We ran HSE06 on ordered Sn0.8Ge0.2S [#79] and found that its calculated minimum direct energy gap is 0.682 eV.
We ran LDA on Sc2CF2 [#164] and found that its calculated minimum direct energy gap is 1.278 eV.